| formula | case | functional | ionization energy [eV] |
|---|---|---|---|
| hexagonal ZnTiO$_{3}$ | (10-17) slab, O-terminated, with Zn, O and Ti$_{2}$O$_{2}$ beneath, from the bulk band edges | DFT (r2SCAN) | 7.33 |